Computed values

bare Pt(111), C atom (in C2H6N; bonded to 3 H and N; one of 2 alike) of the adsorbed product of the step SiMe3* → SiMe2* + Me* (earlier: SiMe3(NMe2) dissociates at its bond to NMe2), coverage 0.94 per nm² / r²SCAN+rVV10 (remark: the program warned about the relaxation's electronic state; the product may have lower forms) / minimum C–H bond length 1.09 Å / maximum C–H bond length 1.10 Å / interatomic distance between bonded C and N atoms 1.47 Å / vertical offset Δz from the highest non-H atom of the pre-adsorption surface 2.7 Å
Pd2Al3 [P-3m1], free-standing 3.1 nm thick (0001) film, 30 atomic layers, both faces Al-terminated and cut 1.02 Å above the next Pd layer, 300 K, current along [11-20] / r2SCAN meta-GGA (remark: not checked against measurements) / ballistic conductance per unit width at E − E_F = -0.2 eV 22.1 G₀/nm / ballistic conductance per unit width at E − E_F = -0.1 eV 22.0 G₀/nm / ballistic conductance per unit width at E − E_F = +0.1 eV 19.7 G₀/nm / ballistic conductance per unit width at E − E_F = +0.2 eV 19.8 G₀/nm
bare ZrN(100), ordered monolayer of the carboxylic acid C7H6O2 (R-COOH → RCOO* + ½ H2, R = phenyl) / optB88-vdW on rev-vdW-DF2 geometries (remark: not checked against measurements; a small difference, which magnifies errors) / ΔE_rxn per additional molecule for a coverage change from 3.18 to 3.82 nm⁻² (exothermic if negative) -4.1 eV / ΔE_rxn per additional molecule for a coverage change from 3.82 to 4.77 nm⁻² (exothermic if negative) -4.1 eV
Ge dangling bond backed by Si_2Ge, with added O, in the interface region of SiO2 on a strain-relaxed Si0.5Ge0.5(001) substrate, within Si0.5Ge0.5, 0.9 Å from interface no. 1 / HSE06 hybrid DFT (remark: one site in one model; the passivant also bonds to other atoms; its rebonding leaves an atom further out short of a bond) / net spin moment of the cell at charge +1 0.00 Bohr magnetons / closest-neighbor bond length of the O atom, to Si, charge state +1 1.623 Å / net atomic charge on the O atom from IAO population analysis, charge state +1 -0.84 e
aqueous cleavage of the Si-O bond of Si(OH)3-OH by water (helped by H2PO4⁻), microsolvated by 3 extra waters, 1 mol/L etchant, associative route / ωB97M-V/C-PCM//B3LYP-D4 (remark: this method missed its lab check; the change with temperature is unreliable) / log10 of the Eyring rate constant per bond (s⁻¹) at 80 °C and 1 M etchant 3.3 / log10 of the Eyring rate constant per bond (s⁻¹) at 160 °C and 1 M etchant 3.1
SrTiO3-based perovskite alloy with 3 Nd on the Sr sublattice and 3 Al on the Ti sublattice per 8 formula units, one quasirandom arrangement, vanishing stress tensor, sp. gr. P1, pseudocubic directions labeled so that a ≤ b ≤ c / r²SCAN+rVV10 (remark: this method missed its lab check; the cell is polar, so this may be a frozen ferroelectric's response; omits the quantum motion that keeps real SrTiO3 non-polar) / soft phonon frequency for polarization along a 126 cm⁻¹ / soft phonon frequency for polarization along b 109 cm⁻¹ / c-axis soft-mode frequency 172 cm⁻¹ / fractional soft-mode contribution to ε_ion along a 0.12 / fraction of the b-axis ionic permittivity due to the soft mode 0.33 / soft-mode fraction of the ionic dielectric tensor component ε_ion,cc 0.13
AlN:Zn,Ti (16.7 and 16.7 cat%, respectively), layered hexagonal structure with the layers fixed flat, +3% biaxial strain relative to the wurtzite phase's (0001) plane, one Al32Zn8Ti8N48 SQS cell / r²SCAN+rVV10 / effective coordination number of N 4.1 / mean N bond length 1.923 Å
one chlorine atom on free-standing monolayer hexagonal BN with a Stone–Wales defect, upper-side approach, landing configuration, relaxed defect asymmetric between its two faces / r²SCAN+rVV10 (remark: bonds of the sheet break open; new bonds form within the sheet; the atom heals the defect) / height above the sheet's mid-plane 2.57 Å / Bader charge on Cl -0.31 e / magnetic moment in the PAW sphere of Cl 0.50 Bohr magnetons / shortest distance between the guest Cl and the N atoms of the sheet 2.55 Å / max. atomic displacement (sheet) 1.05 Å / net magnetic moment 1 Bohr magnetons
ordered Hf0.5Zr0.5O2 [#7], Sr_Hf-C_O, polar orthorhombic phase, Hf and Zr in alternate (001) planes, charge +1, spin 1/2, on the O site with 2 Hf and 2 Zr at a mean 2.19 Å, about C1 symmetry, nucleus: C with 2 O at 1.38 to 1.39 Å, 1 Zr at 2.28 Å and 2 Hf at 2.36 to 2.75 Å, part of the defect and with the most spin / r²SCAN on HSE06 geometries (remark: this charge is never the stable one; in a test radical the isotropic part was over 25% off the all-electron value) / ¹³C isotropic hyperfine parameter a_iso 126 MHz / axial component b of the carbon-13 hyperfine tensor (A∥ = a + 2b) 65.2 MHz
elementary step SiH3N(CH3)2* → SiH2N(CH3)2* + H* on NiSi(111) (Ni/Si termination, N(CH3)2 precoverage 3.5 nm⁻²), surface cell area 1.16 nm² / RPBE//rev-vdW-DF2 (remark: the barrier may be far too high, as the path may not begin at the reactant's lowest pose; getting through the layer probably has a higher barrier; it binds differently on the clean surface; the clean surface's value is doubtful) / transition-state destabilisation relative to the clean surface, both energies referenced to the gas (positive = less stable) 1.85 eV
rhombohedral Ga1 In1 O4 Zn1 [#160], La_Ga / HSE06 hybrid DFT (remark: less sure for a partly filled d or f shell; a charge may not be stable; the carriers may be the host's own; the host's gap may be too narrow) / (2+/1+) level relative to the valence band maximum 0.17 eV / (2+/1+) level's depth below the conduction band minimum 2.89 eV
cubic Ru1 Si1 [#221], Y dissolved, rich limits from the elemental reference phases or the onset of spontaneous vacancy formation, neglecting secondary compound phases / RPBE on r²SCAN geometries (remark: the same calculation in r2SCAN missed its lab check) / activation energy for Si-vacancy-mediated diffusion at equilibrium under Ru-rich conditions, referenced to the most stable site 2.29 eV / activation energy for Si-vacancy-mediated diffusion at equilibrium under Si-rich conditions, referenced to the most stable site 2.76 eV